{"formula": "Cl5Ge2Rb", "sg": "Cmcm", "xc": "r2SCAN+rVV10 shifted to the HSE06 gap", "refractive index at 589 nm for light polarized along a": 2.71, "n_b(589 nm)": 2.00, "RI at 589 nm (along c)": 2.26}